Calculated properties

We ran r2SCAN+rVV10 on adsorbed HBr on hydroxylated anatase-TiO₂(001), 4.7 terminal OH/nm² (coverage 0.78 per nm², intact) (remark: not checked against measurements; the real surface's reconstruction is left out; at best metastable, as a reacted form is lower in r2SCAN+rVV10) and found that its adsorption energy (negative if bound) is -0.42 eV.

When the reaction NH3* → NH2* + H* on Al/Sc-terminated Al3Sc(111) is calculated with harmonic transition-state theory on r2SCAN+rVV10//rev-vdW-DF2 (remark: the same calculation in rev-vdW-DF2 missed its lab check on barriers), the 200 °C forward rate constant, log10(k/s⁻¹) is 0.3, the 300 °C forward rate constant, log10(k/s⁻¹) is 2.3, the 400 °C forward rate constant, log10(k/s⁻¹) is 3.7, the log10 of the reverse rate constant in s⁻¹ at 300 °C, per site at unit coverages is -2.1 and the log10 of the fraction of gas-phase collisions with the surface that lead to reaction at 300 °C is -3.7.

When the initially clean (110) surface of RuO₂ after 7.7 O per nm² have each been replaced by 2 Cl (1.18 nm² cell) is calculated with r2SCAN+rVV10 (remark: a rebuilt layer, which a real surface needn't reach; from a provisional projection; its electronic state is in doubt), the ⟨ICOHP⟩ of Cl–Ru bonds, added Cl bound to 2 Ru is -2.87 eV and the mean ICOBI per Cl–Ru bond, added Cl with 2 Ru neighbors is 0.45.

When wurtzite AlN with Mg on 25% of the cation sites and Ta on 12.5% of the cation sites ((0001) film at -2% biaxial strain, one quasi-random Al30Mg12Ta6N48 cell, uniform polarization reversal through the layered hexagonal structure) is calculated with r2SCAN+rVV10, the mean distance moved by the anions relative to the cations is 1.247 Å and the Z* of an anion averaged over its travel is -2.95 e.

When the reaction [O]* + MoO2Cl2 → Cl* + [O]MoO2Cl* at a full inhibitor layer of acetic acid (bound by AcOH → C2H3O* + O* + ½ H2; 3.9 per nm²) on clean Mo(110) (1.54 nm² cell) is calculated with optB88-vdW//r2SCAN+rVV10 (remark: not checked against measurements), the adsorbed-product state energy with respect to the isolated reactants is -1.45 eV and the overall energy change of reaction from isolated reactants to isolated products is 3.64 eV.

When an H on metal at interstitial H (charge -1) in In-Ga-Zn oxide (amorphous, 10:1:1 metal atomic ratio) is calculated with LAK on r2SCAN geometries (remark: such values missed their lab check, which had only other elements; a learned potential made the glass; some sites include a lasting rearrangement of the glass; most sites probably have a lower form), the magnitude of the ²H NQCC C_Q, 15-site average is 0.054 MHz, the unsigned quadrupolar coupling C_Q of the ²H nucleus, lowest value among 15 sites is 0.030 MHz, the largest absolute ²H quadrupole coupling constant C_Q among 15 sites is 0.099 MHz and the 1σ dispersion in the magnitude of C_Q (e²qQ/h) for ²H over 15 sites is 0.019 MHz.

We ran r2SCAN on HSE06 geometries on a substitutional Ga impurity at the Si site neighboring the H interstitial in alpha-quartz silicon(IV) oxide (space group P3₂21, No. 154) (charge -1, spin 1/2, about C1 symmetry, nucleus: O with 2 Si at 1.60 Å, 2.89 Å from the atom with the most spin) (remark: this charge is never the stable one; in a test radical the isotropic part was over 25% off the all-electron value) and found that its isotropic hyperfine interaction with the oxygen-17 nucleus is -80.2 MHz and its ¹⁷O dipolar hyperfine coupling T (A∥ = a_iso + 2T) is -8.22 MHz.

When interstitial Re in diamond cubic Si (space group Fd-3m) (net spin 1 μB at charge 0 and 2 μB at charge -1) is calculated with DFT (r2SCAN) (remark: the spin is unsure; such barriers missed their lab check, and real ones can be far lower), the classical electron-capture energy barrier from the crossing of the configuration-coordinate curves, initial charge 0 is 0.00 eV and the Marcus activation energy for electron capture by the defect in charge state 0 is 0.00 eV.

We ran scalar-relativistic Hartree-Fock on the isolated neutral B–P diatomic system (lowest electronic state found, spin-unrestricted) (remark: unlike r2SCAN's) and found that its twice the total spin projection (2S_z) at 0.07 Å is 0.00, its twice the total spin projection (2S_z) at 0.15 Å is 2, its twice the total spin projection (2S_z) at 1.3 Å is 2 and its twice the total spin projection (2S_z) at 1.4 Å is 2.

We ran PBE0-D3(BJ) on gaseous [Sr(OH)2]2 and found that its molecular dipole is 9.03 D, its HOMO energy level is -6.00 eV, its calculated ε_LUMO − ε_HOMO is 4.68 eV, its zero-point vibrational energy (ZPVE) is 128.2 kJ mol⁻¹, its standard absolute molar entropy, 298 K is 448 J/(mol K) and its harmonic ν̃ of the most intense IR band is 492 cm-1.

We ran r2SCAN+rVV10 on Pca2_1 Hf₀.₅Zr₀.₅O₂:(Al,Si) with 12.5% Al and 6.25% Si on the cation sublattice and 3.12% charge-compensating V_O on the O sublattice (stress-free, one quasi-random Hf13Zr13Al4Si2O62 cell, single domain, axis 1 the long one and 3 along the polarization as counted from fluorite) (remark: not checked against measurements; the polar phase is strongly distorted; functionals disagree widely) and found that its piezoelectric stress coefficient e33 is -1.51 C/m2.

When a substitutional Rh impurity at the Al site in alpha-aluminum(III) oxide (in its lowest form at each charge) is calculated with hybrid DFT (HSE06) (remark: not checked against measurements), the formation energy change ΔE_form of the defect in charge state 0 for a -1.5% hydrostatic change in cell volume is 132 meV, the formation energy change ΔE_form of the defect in charge state 0 for a +1.5% hydrostatic change in cell volume is -126 meV, the change in defect formation energy at -2% biaxial strain in the (001) plane for charge state 0 is 269 meV, the change in defect formation energy at +2% biaxial strain in the (001) plane for charge state 0 is -277 meV, the strain-induced shift in formation energy for the lowest-energy defect orientation, uniaxial stress along [100], -1% strain, q = 0 is 48 meV and the strain-induced shift in formation energy for the lowest-energy defect orientation, uniaxial stress along [100], +1% strain, q = 0 is -48 meV.

We ran r2SCAN with semicore states on an In atom (bonded to 6 O at 2.09 to 2.49 Å) in amorphous In-Ga oxide (In:Ga = 2:1) (defect-free, quenched sample 1) (remark: such values missed their lab check, which had only other elements; a learned potential made the glass) and found that its ¹¹⁵In nuclear quadrupole coupling constant (C_Q) is 247 MHz.

We ran r2SCAN+rVV10 on Ce-doped m-HfO₂ (P21/c), 6.25 cat% Ce (clamped to the polar phase's (001) plane at +1% biaxial strain, in its own lowest orientation, one quasi-random Hf30Ce2O64 cell) (remark: not checked against measurements) and found that its mean strain-clamped static permittivity, electronic plus ionic is 18.8, its static relative permittivity perpendicular to the film plane, strain held fixed, long axis along the normal and twofold axis lying in the plane is 15.8, its ⟨ε∞⟩ is 4.74, its ε_min^S (static, smallest principal value) is 15.5, its intermediate principal value of the clamped static dielectric tensor is 20.1 and its highest principal component of the static clamped-strain permittivity is 20.9.

When a substitutional Sb impurity at the N site in β-trisilicon tetranitride (space group P6₃/m, No. 176) (charge 0, on the N site with 3 Si at 1.73 to 1.74 Å, atom: Sb with 4 Si at 2.34 to 2.91 Å and 4 N at 2.83 to 2.88 Å, part of the defect) is calculated with PBEsol ΔSCF on r2SCAN geometries (remark: such values missed their lab check, which had only other elements), the Sb 3d core-level shift with respect to Sb_Si in the +1 charge state is -4.11 eV.

When Si(CH₃)(N(C(CH₃)(NCH₃))(CH₃)) adsorbed on the (111) surface of copper is calculated with rev-vdW-DF2, the net adsorbate charge (Bader partitioning of the electron density) is 0.15 e, the adsorption-induced work function shift Δφ for a surface area of 0.9 nm² per adsorbate is -1.57 eV and the largest harmonic frequency of the adsorbed species is 3071 cm-1.

We ran PBE0-D3(BJ) on gaseous Cu(nacnac)2 (nacnac: N,N'-dimethyl-2,4-pentanediiminato) and found that its molecular dipole is 0.00 D, its HOMO energy level is -4.88 eV, its calculated ε_LUMO − ε_HOMO is 3.56 eV, its zero-point vibrational energy (ZPVE) is 1020.7 kJ mol⁻¹, its standard absolute molar entropy, 298 K is 645 J/(mol K) and its harmonic ν̃ of the most intense IR band is 1547 cm-1.

When Ni-for-Si substitution at the (011) twin interface in MnP-type NiSi (one antisite atom per 0.66 nm²) is calculated with DFT (r2SCAN) (remark: not checked against measurements), the E_seg,min (from a substitutional site in bulk NiSi, negative if bound) is 0.09 eV.

We ran harmonic transition-state theory on rev-vdW-DF2 on IrO–acac bond cleavage in IrO(acac)*, leaving IrO* and acac*, on Ir(211) (acac: acetylacetonate) (remark: this method missed its lab check on barriers; the barrier may be too low, as DFT didn't follow the whole path) and found that its 200 °C forward rate constant, log10(k/s⁻¹) is 6.9, its 300 °C forward rate constant, log10(k/s⁻¹) is 7.9, its 400 °C forward rate constant, log10(k/s⁻¹) is 8.6 and its log10 of the reverse rate constant in s⁻¹ at 300 °C, per site at unit coverages is 1.8.

We ran hybrid DFT (HSE06) on a Zn antisite on the Ga site in indium gallium zinc oxide (InGaZnO₄) (space group P2/m, No. 10) (Ga and Zn ordered in rows, charge 0, spin 1/2, about Cs symmetry, nucleus: O with 1 Zn at 2.00 Å and 3 In at 2.16 to 2.17 Å, 2.89 Å from the atom with the most spin, mean of 2 alike) and found that its isotropic hyperfine interaction with the oxygen-17 nucleus is -2.92 MHz, its ¹⁷O dipolar hyperfine coupling T (A∥ = a_iso + 2T) is -4.90 MHz, its site spin magnetisation (Voronoi-cell integration) is 0.025 electrons, its atomic s spin population ρs (PAW sphere) is 0.001 electrons and its p-projected spin magnetization within the atom's PAW sphere is 0.024 electrons.

We ran a mean-field microkinetic model on optB88-vdW//rev-vdW-DF2 (worse than guessing on published processes) on thermal TiSi₂ ALD with TiCl₄ as the precursor followed by SiHCl₃ and then H₂ as co-reactants on the Si-terminated (111) face of C54 TiSi₂ (doses: 10 Pa for 2 s then 100 Pa for 10 s then 100 Pa for 10 s, with 5 s purges) (remark: this model missed its lab check; saturation is unsure, as dense layers rebuild the surface; no growth of TiSi2, with solid TiCl3 favoured; that may be false, as this functional puts deposition too far uphill; not yet steady) and found that its net Si deposition per ALD cycle at 100 °C is -0.011 atoms/nm² and its net Ti deposition per ALD cycle at 100 °C is -0.0054 atoms/nm².

We ran transition-state theory on r2SCAN+rVV10 with PBEsol's prefactor on a single Ru adatom at a B step (with a triangular microfacet) of Ru(0001), with In in every third edge site (remark: this method missed its lab check on barriers; the adatom is metastable, as it's lower once it enters or rearranges the surface; functionals disagree on its spin; the slab's magnetism may be an artefact; the added element's arrangement is assumed) and found that its rate constant k(25 °C) per path for descent of the step by hopping is 0.048 s⁻¹, its rate constant k(100 °C) per path for descent of the step by hopping is 28 s⁻¹, its rate constant k(250 °C) per path for descent of the step by hopping is 40000 s⁻¹ and its rate constant k(400 °C) per path for descent of the step by hopping is 2.3e+06 s⁻¹.

When the aqueous conversion of [Cr(HO2)2(OH)(H2O)3] (octahedral, quartet, ligand bound by 2 O, protonated at O ×2) to [Cr(HO2)(O2)(H2O)3] (octahedral, quartet, ligand bound by 3 O, protonated at O) (balanced by liquid water; ligand, in any protonation state: peroxide) is calculated with r2SCAN-D4/SMD//B3LYP-D4 with no outer waters (remark: not checked against measurements), the standard Gibbs energy change (ΔG°, 25 °C) is 11.3 kJ mol⁻¹.

We ran r2SCAN+rVV10 on the 6-cation-layer free-standing (001) slab of α-PbO₂-structured SnO₂ (Pbcn) (indexed on a 4.7 × 5.7 × 5.2 Å cell, bare) (remark: not checked against measurements) and found that its surface energy γ (mean of both faces) is 1.9 J/m², its energy relative to bulk rutile (P42/mnm) is 587.9 meV per cation, its energy of the parent bulk crystal relative to bulk rutile (P42/mnm) is 41.3 meV per cation and its absolute difference in E_vac between the top and bottom surfaces is 0.00 eV.